{"compound": "initially clean cubic TaN(100) with 5.2 nm⁻² of N replaced, each by 3 F", "system": "removal of one surface atom as TaF5(g), periodic surface cell, 0.77 nm² in area", "method": "RPBE//r²SCAN+rVV10", "remark": "not checked against measurements; a rebuilt layer, which a real surface needn't reach; an upper bound; its electronic state is in doubt; r2SCAN+rVV10's magnetism here may be an artefact; the slab may be too thin; the starting surface has a lower form", "removal energy (at the easiest site found, with any ligands taken from the surface) [eV]": 5.54}
{"compound": "the reaction Pt(CH3)3Cp(g) + 2 CH3CH2OH(g) → Pt(s) + CpH(g) + 2 CH3CHO(g) + 3 CH4(g)", "method": "r²SCAN+rVV10//rev-vdW-DF2", "remark": "this method missed its lab check, putting depositions too far uphill", "electronic reaction energy [eV]": -1.45, "reaction free energy with each gas at 1 bar (200 °C) [eV]": -3.65, "reaction free energy with each gas at 1 bar (300 °C) [eV]": -4.04, "reaction free energy with each gas at 1 bar (400 °C) [eV]": -4.42}
{"compound": "4H-SiC", "space_group": "P63mc, hexagonal", "system": "defect pair of Si-site vanadium and a missing C atom, 4H polytype, charge +1, spin 1, on the hexagonal site of C and the hexagonal site of Si, about C3v symmetry", "method": "HSE", "net spin on all the C atoms [electrons]": 0.04, "net spin on all the Si atoms [electrons]": 0.20, "net spin on all the V atoms [electrons]": 1.76}
{"compound": "monoclinic Ga2O3", "system": "Ir_Ga center, Ga site, CN = 6 (O), d_avg = 2.00 Å, M = 2 μB (q = +2), 1 μB (q = +1)", "method": "DD-r²SCAN", "remark": "such values missed their lab check", "vertical emission energy if radiative (electron capture at charge +2) [eV]": 3.09, "vertical photoionization energy (electron release from charge +1) [eV]": 4.73}
{"compound": "p(2×2) asymmetric-dimer reconstruction of clean Si(100)", "system": "surface Si atom (bonded to 3 Si, and to N of the adsorbate; 0.3 Å below the adsorbate-free surface's top heavy atom; one of 2 alike) beside intact adsorbed SiH2(NEt2)2, θ = 0.42 nm⁻²", "method": "HSE06 ΔSCF on r²SCAN+rVV10 geometries", "remark": "its lab check passed, but had no case like this; partly dissociated, with a bond stretched by over 18%; at best metastable, as a reacted form is lower", "core-level Si 2p3/2 binding energy (from the vacuum level of the adsorbate-free surface, calibrated to one measured line) [eV]": 104.75, "core-level Si 2p3/2 binding-energy shift (relative to the substrate's own line) [eV]": 0.46}
{"compound": "nitrogen on the silicon site near the Si2N2O/silicon(001) interface", "system": "3.9 Å from interface 1 on the Si side", "method": "TASK", "remark": "one site in one model; shallow levels aren't counted", "stable charge with the Fermi level at the VBM of Si [e]": 0.00, "stable charge with the Fermi level at the CBM of Si [e]": -1}
{"compound": "second intermediate in the aqueous cleavage of the Ga-O bond of Ga(OH)F(H2O)-OGa(OH)2(H2O) (a cluster model of Ga2O3) by HF with H3O⁺", "system": "3 further explicit waters, etchant at 1 mol/L, its parts already together, a path on which the metal first binds the new group; at this point: with the bond whole and a new group other than water on the metal", "method": "B3LYP-D4/C-PCM", "Ga-O distance (bond to the leaving group) [Å]": 2.336}
{"compound": "Re", "space_group": "P63/mmc", "system": "free-standing 1.78 nm thick (0001) film, 8 atomic layers", "method": "RPBE on rescaled r²SCAN geometries", "remark": "not checked against measurements", "excess energy over the bulk crystal (0 K) [eV/atom]": 0.251, "excess energy per nominal surface area (0 K) [J/m²]": 2.40}
{"compound": "aqueous-phase H2O2/HCl oxidation of the Si–Si bond in a SiH(OH)2-SiH3 cluster representing silicon", "system": "nonconcerted oxidation, 3 additional explicit H₂O, 1 M preformed etchant complex", "method": "PBE0-D3(BJ)/SMD//B3LYP-D4", "remark": "this method missed its lab check", "Gibbs energy barrier at 25 °C (largest rise from the reactants or any minimum reached first) [kJ/mol]": 75.2, "log10 of the Eyring rate per bond in s⁻¹ (25 °C, 1 mol/L of preassociated etchant)": -0.4}
{"compound": "bare In0.5Ga0.5As(110)", "system": "C atom (bonded to 3 H and Si; one of 3 alike) of intact adsorbed SiMe3(NMe2), coverage 0.69 per nm²", "method": "r²SCAN ΔSCF on r²SCAN+rVV10 geometries", "remark": "not checked against measurements; the alloy is an ordered stand-in", "core-level C 1s binding-energy shift (relative to C bonded to 3 H and Si in gaseous SiMe3(NMe2)) [eV]": -0.21, "initial-state part of the C 1s shift (relative to C bonded to 3 H and Si in gaseous SiMe3(NMe2)) [eV]": 1.09, "final-state (screening) part of the C 1s shift (relative to C bonded to 3 H and Si in gaseous SiMe3(NMe2)) [eV]": -1.30}
{"compound": "triclinic Ge4Se3S", "space_group": "P-1, triclinic", "system": "P_Se center, ordered alloy, Wyckoff position 2i, coordinated by 3 Ge at a mean distance of 2.56 Å, growth conditions minimizing its formation energy, μ_P = -0.09 eV and μ_Se = -0.48 eV referenced to the elemental phases", "method": "r²SCAN+rVV10 with HSE06 band edges + a hydrogenic model with r²SCAN's band mass", "remark": "not checked against measurements", "formation energy with Fermi level at valence band top (charge 0) [eV]": 1.11}
{"compound": "H-adsorbed β-Si3N4(0001) (rearranged, initially bare, 9.3 atoms/nm²)", "system": "reaction 1/2 H2(g) → H(surface), periodic surface cell, 1.50 nm² in area", "method": "rev-vdW-DF2//r²SCAN+rVV10", "remark": "not checked against measurements; a rebuilt layer, which a real surface needn't reach; its edge-sharing tetrahedra may be unusually reactive", "mean reaction energy (from zero up to this coverage) [eV]": -1.16, "mean reaction energy (from 5.3 per nm² up to this coverage) [eV]": -1.12}
{"compound": "amorphous In-Ga oxide (In:Ga = 1:5)", "system": "O atom (bonded to 3 Ga; 2.77 Å from the defect) (the lower in coupling of 2 such) at an O vacancy with one H 2.9 Å away (charge -1; as H on metal; the missing O was bonded to 4 Ga; the metals nearest to the vacant site are Ga at 1.4 Å, Ga at 1.5 Å, Ga at 2.4 Å, Ga at 3.5 Å and Ga at 3.8 Å)", "method": "r²SCAN", "remark": "such values missed their lab check; a learned potential made the glass; metals trap two of the electrons, and in HSE06 such forms are almost never as stable as charge +1", "quadrupole coupling C_Q of ¹⁷O [MHz]": 4.58, "field-gradient asymmetry η": 0.57}
{"compound": "tetragonal Al3Ti", "space_group": "I4/mmm, tetragonal", "system": "free-standing 0.43 nm diameter [001] nanowire, D022, Al6Ti2 per repeat unit, i.e. 8 atoms", "method": "r²SCAN", "remark": "partly reconstructed from the ideal cut; magnetic here, unlike the bulk, perhaps spuriously; another spin state competes", "density of states at the Fermi level [states/(eV atom)]": 0.392}
{"compound": "Mo(110) with no preadsorbed species", "system": "band of the symmetric Mo-C stretch of C bonded to three Mo and O (one mode per cell) at the reacting site after the step CoCp(CO)2 → Co(C5H5)(CO)* + CO*, computational cell 1.1 nm² in area", "method": "rev-vdW-DF2", "remark": "such values missed their lab check in r2SCAN+rVV10; the product may have lower forms", "harmonic wavenumber [cm-1]": 513}
{"compound": "aqueous cleavage of the Si-Ge bond of SiH-Ge at a corner of a ten-atom cage cut from silicon and capped with H, as on a (111) face, with Si elsewhere (a cluster model of SiGe) by water", "system": "neat H₂O, 3 added explicit H₂O, direct route other than the lowest-lying one located, no intermediate adduct", "method": "ωB97M-V/C-PCM//B3LYP-D4", "remark": "this method missed its lab check; rough, as a constrained structure stands in for a saddle; ωB97M-V's barriers for Ge and SiGe are far above those from measured etch rates", "Gibbs energy barrier at 25 °C (largest rise from the reactants or any minimum reached first) [kJ/mol]": 145.7}
{"compound": "gas-phase oxidative addition Rh(C2H4)(acac) + CH3OH → RhH(C2H4)(CH3O)(acac)", "system": "acac: acetylacetonate", "method": "ωB97X-D3(BJ)", "O-H distance (broken bond, in the product) [Å]": 2.65, "O-H Mayer bond order (broken bond, in the product)": 0.02, "Rh-O distance (new bond in the product) [Å]": 1.94, "Rh-O Mayer bond order (new bond in the product)": 0.78, "Rh-H distance (new bond in the product) [Å]": 1.49, "Rh-H Mayer bond order (new bond in the product)": 0.94}
{"compound": "hydroxylated α-cristobalite SiO2(101) (single silanols, 4.9 OH/nm²)", "system": "C atom (in C6H18HfN3; bonded to 3 H and N; one of 2 alike) of the adsorbed product of the step O-Hf(NEtMe)3* + NH3 → O-Hf(NH2)(NEtMe)2* + HNEtMe (earlier: Hf(NEtMe)4 binds at O-H and loses NEtMe as HNEtMe), θ = 0.61 nm⁻²", "method": "PBEsol ΔSCF on r²SCAN+rVV10 geometries", "remark": "not checked against measurements; the product may have lower forms", "core-level C 1s binding-energy shift (relative to C bonded to 3 H and N in gaseous Hf(NEtMe)4, a mean over 4 such atoms) [eV]": -0.03}
{"compound": "amorphous In-Ga-Zn oxide (In:Ga:Zn = 1:4:1)", "system": "Ga atom (bonded to 6 O; 3.91 Å from the defect) at interstitial H (charge +1; as a hydroxyl; nearest metals Ga at 2.4 Å, In at 2.7 Å, Ga at 3.0 Å, Zn at 3.1 Å and Ga at 3.4 Å)", "method": "HSE06 on r²SCAN geometries", "remark": "such values missed their lab check; a learned potential made the glass", "quadrupole coupling C_Q of ⁷¹Ga [MHz]": 17.7}
{"compound": "one Cr adatom at the triangular-microfaceted B step of the Au(111) surface", "method": "r²SCAN+rVV10", "remark": "this method missed its lab check on metal adatoms", "adsorption energy at the step's foot, from the free atom (negative if bound) [eV]": -3.246}
{"compound": "OH⁻(aq) with N(CH3)4⁺(aq) cleaving the Si-Si bond of Si(OH)-Si at a corner of a ten-atom silicon cluster capped with H modelling a (111) surface", "system": "3 additional explicit water molecules, 1 M preassociated etchant, direct pathway without adduct formation", "method": "LC-ωPBE-D3(BJ)/SMD//B3LYP-D4", "remark": "this method missed its lab check; a lower path may exist", "Gibbs energy barrier at 25 °C (largest rise from the reactants or any minimum reached first) [kJ/mol]": 73.8, "log10 of the Eyring rate per bond in s⁻¹ (25 °C, 1 mol/L of preassociated etchant)": -0.1}
{"compound": "cubic Ir", "space_group": "Fm-3m, cubic", "system": "cleavage through a sheet of Mo on Ir sites in the (111) plane, 1 Mo per 4 primitive in-plane unit cells (planar density 3.91 × 10¹⁴ cm⁻²), electrically neutral cell, fracture plane between layers initially 2.22 Å apart", "method": "r²SCAN", "remark": "not checked against measurements", "relaxed work of separation (both faces together) [J/m²]": 5.26}
{"compound": "bare (111)-oriented rhodium surface", "system": "surface Rh atom (bonded to 9 Rh, and to Mo of the adsorbate; 0.1 Å above the adsorbate-free surface's top heavy atom) beside reacted MoOCl4 (split into Cl2MoO (on Rh) and 2 × Cl (on Rh)), θ = 1.01 nm⁻²", "method": "r²SCAN ΔSCF on r²SCAN+rVV10 geometries", "remark": "its lab check passed, but had no case like this; other products may be lower", "core-level Rh 3d5/2 binding energy (from the Fermi level, calibrated to one measured line) [eV]": 307.38, "core-level Rh 3d5/2 binding-energy shift (relative to the substrate's own line) [eV]": 0.16, "initial-state part of the Rh 3d5/2 shift (relative to the substrate's own line) [eV]": -0.14, "final-state (screening) part of the Rh 3d5/2 shift (relative to the substrate's own line) [eV]": 0.30}
{"compound": "layered hexagonal (held flat) GaN with Li on 12.5% of the cation sites and Si on 25% of the cation sites", "system": "stress-free, one quasi-random Ga30Si12Li6N48 cell", "method": "r²SCAN+rVV10", "mean Bader charge of Ga [e]": 1.71, "mean Bader charge of Li [e]": 0.88, "mean Bader charge of Si [e]": 3.13, "mean Bader charge of N [e]": -1.96}